Computed values

[Mg(SO4)(OH)(H2O)4]− in water, octahedral, singlet, ligand bound by 1 sulfuryl O; ligand, in any protonation state: sulfate | B3LYP-D4/C-PCM with no outer waters | Mg–O bond length to the sulfuryl donor 2.055 angstrom | length of the Mg–O(H) bond 1.993 angstrom | r_min(Mg–O_water) 2.122 angstrom | longest Mg–water bond distance 2.198 angstrom